With GFN1-xTB (tight binding), we obtain for AlB3N4 (Imm2) (at 4.5 GPa) a cell volume per atom of 9.6 Å3/atom.